Crystal, Symmetry, Case, Functional, Hydrogen adsorption energy calculated with the RPBE functional [eV]
ZrHf3C2, "R-3m, #166", (0001) face, RPBE, -1.28